Computed values

| formula | system | theory | remark | Bader charge of O (ground state) [e] | Bader charge of O (with the core hole, counting its charge) [e] | adsorbate's gain of Bader electrons with the core hole (which overstates the charge transfer) |
|---|---|---|---|---|---|---|
| hydroxylated monoclinic HfO2(-111), with 2.3 terminal OH and 2.3 bridging OH per nm² | O atom (in C8H19N2OW; bonded to H and W, and to Hf of the surface) of the adsorbed product of the step O-W(NtBu)2(NMe2)* + H2O → O-W(NtBu)2(OH)* + HNMe2 (earlier: W(NtBu)2(NMe2)2 binds at O-H and loses NMe2 as HNMe2), coverage 0.76 per nm² | r²SCAN on r²SCAN+rVV10 geometries | the product may have lower forms | -1.25 | -0.84 | 0.22 |